Computed values

- intermetallic Ru4CoNi3Al8 (I4/mmm): AM05 (remark: doubtful: it includes the strain energy of another functional's geometry) mixing energy relative to RuCoAl2 and RuNiAl2 in the P4/mmm structure -9.283 meV per atom